First-principles data

Q: What does transition-state theory on rev-vdW-DF2//r2SCAN+rVV10 give for the reaction O-H* + Ru(EtCp)2 → O-Ru(EtCp)* + EtCpH (Ru(EtCp)2 = bis(ethylcyclopentadienyl)ruthenium) at a full inhibitor layer of 1,2,4-triazole (bound by triazole + OH* → C2H2N3* + H2O; 3.4 per nm²), less one molecule per cell, on non-crystalline SiO₂ with 4.1 surface OH groups per square nanometer (1.45 nm² supercell, gas pressure 10 Pa) (remark: not checked against measurements; one patch of a glass that a learned potential made; the slab has a lower form; with estimated vibrations)?
A: The log₁₀ of the net reaction rate per surface site (s⁻¹) at 150 °C, side reactions ignored is -20.3, the log₁₀ of the net reaction rate per surface site (s⁻¹) at 250 °C, side reactions ignored is -17.1 and the log₁₀ of the net reaction rate per surface site (s⁻¹) at 350 °C, side reactions ignored is -14.8.